Computed values

1. methylated amorphous SiO2 with 2.8 Si-CH3/nm² and 1.4 OH/nm² (model of SiOCH), N,N-dimethylaniline adsorbed, 1.45 nm² supercell: r2SCAN+rVV10 (remark: one patch of a glass that a learned potential made; the slab may have a lower form) adsorption-induced change in cell dipole moment, positive with the positive end outward 0.24 e Å, zero-point vibrational energy correction to E_ads 0.05 eV, harmonic adsorption entropy at 250 °C and 1 bar -195 J/(mol K)